| Crystal | Space group | System | Theory | Remark | Result |
|---|---|---|---|---|---|
| KCdBiCl₆ | P312 | - | PBEsol | - | electron effective mass m* 1.04 mₑ |
| PtNiAgAl3 | P3m1 | neutral Pt vacancy, 24-atom cell | r2SCAN | - | mean density of states in a window of roughly ±0.4 eV centred on E_F 0.348 states/eV per atom |
| Fe5GaP | P4/mmm | neutral Ga-on-P antisite, 28-atom cell | PBEsol | - | mean density of states in a window of roughly ±0.4 eV centred on E_F 0.788 states/eV per atom; near-E_F spin polarization -55.00 %; total magnetic moment per cell 41.28 μ_B; largest atomic spin magnetic moment 2.327 μ_B |
| stannite Cu₂ZnGeTe₄ | - | vanadium-on-Zn substitution, site fraction 1/5 | SCAN0 | - | largest atomic spin magnetic moment 2.267 μ_B |
| Sc₂MoSi₂ | P4/mbm | - | SevenNet-0 (machine-learned potential) | - | elastic stiffness coefficient c44 57.74 GPa; polycrystalline Poisson's ratio ν (Hill average) 0.342; speed of sound (longitudinal, polycrystalline) 6.427 km s⁻¹; polycrystalline transverse sound velocity 3.150 km s⁻¹; θ_D from elastic constants 407.7 K |
| Ba₂LuScAu₂Te₆ | C2/m | - | optPBE-vdW | - | hole effective mass (harmonic mean over directions) 0.278 mₑ |
| Ru₃Ir | P6₃/mmc | Ni-on-Ru substitution, site fraction 1/18 | LDA | doubtful: it includes the strain energy of another functional's geometry | energy of substitution 0.5 eV |
| Ti5C3P2 | R-3m | O substituting for C (site 1 of 2), 1 in 12 | MACE-MPA-0 (machine-learned potential) | - | energy of substitution -3.3 eV |